First-principles data

formula, system, theory, remark, tensile (+) or compressive (−) surface stress along the cell's 5.01 Å axis [N/m], "surface stress ⊥ 5.01 Å cell edge (+ tensile, − compressive) [N/m]", absolute in-plane shear surface stress parallel to the 5.01 Å cell edge [N/m]
"substrate-free HfO2 film with a thickness of 6 cation layers, cut parallel to the (101) plane of the polar Pca21 crystal", "polarized along c, with OH⁻ and H⁺ bound to the positive and negative surfaces respectively, each at a coverage of 1 per 36 Å²", r²SCAN+rVV10, not checked against measurements, 0.43, 5.54, 1.55